Calculated properties

DD-r²SCANH with spin-orbit coupling predicts that In(OH)3 (space group R-3) has a lowest direct band-to-band transition energy minus band gap in DD-r2SCANH of 0.13 eV.

DD-r²SCANH with spin-orbit coupling predicts that CsBi2F7 (space group Immm) has a lowest direct band-to-band transition energy minus band gap in DD-r2SCANH of 0.09 eV.

DD-r²SCANH with spin-orbit coupling predicts that Pb2TlCl7 (space group C2/m) has a lowest direct band-to-band transition energy minus band gap in DD-r2SCANH of 0.00 eV.

DD-r²SCANH gives NaLiSc2O4 (space group R-3m) a lowest direct band-to-band transition energy minus band gap in DD-r2SCANH of 0.76 eV.

DD-r²SCANH with spin-orbit coupling gives claudetite II (As2O3) (space group P21/c) a lowest direct band-to-band transition energy minus band gap in DD-r2SCANH of 0.24 eV.

DD-r²SCANH with spin-orbit coupling gives Be9Te6Se2Br2 (space group Pmm2) a lowest direct band-to-band transition energy minus band gap in DD-r2SCANH of 0.00 eV.

DD-r²SCANH with spin-orbit coupling predicts that CuYCaI6 (space group P312) has a lowest direct band-to-band transition energy minus band gap in DD-r2SCANH of 0.03 eV.

DD-r²SCANH with spin-orbit coupling predicts that ZnHgO2 (space group R-3m) has a lowest direct band-to-band transition energy minus band gap in DD-r2SCANH of 0.05 eV.

DD-r²SCANH with spin-orbit coupling gives CuYCaBr6 (space group C2) a lowest direct band-to-band transition energy minus band gap in DD-r2SCANH of 0.12 eV.

DD-r²SCANH with spin-orbit coupling gives Ba2Br4·H2O (space group Pmm2) a lowest direct band-to-band transition energy minus band gap in DD-r2SCANH of 0.00 eV.

DD-r²SCANH with spin-orbit coupling gives cubic WNa2O4 a lowest direct band-to-band transition energy minus band gap in DD-r2SCANH of 0.00 eV.

DD-r²SCANH predicts that Mg4PCl5 (space group C2/m) has a lowest direct band-to-band transition energy minus band gap in DD-r2SCANH of 0.00 eV.

DD-r²SCANH with spin-orbit coupling gives Rb3BrCl2 (space group P4/mmm) a lowest direct band-to-band transition energy minus band gap in DD-r2SCANH of 0.00 eV.

DD-r²SCANH with spin-orbit coupling predicts that palmierite-type V2Sr3O8 has a lowest direct band-to-band transition energy minus band gap in DD-r2SCANH of 0.20 eV.

DD-r²SCANH with spin-orbit coupling predicts that BaTa2V2O11 (space group R-3m) has a lowest direct band-to-band transition energy minus band gap in DD-r2SCANH of 0.00 eV.

DD-r²SCANH predicts that MgLi2O2 (space group P-3m1) has a lowest direct band-to-band transition energy minus band gap in DD-r2SCANH of 0.00 eV.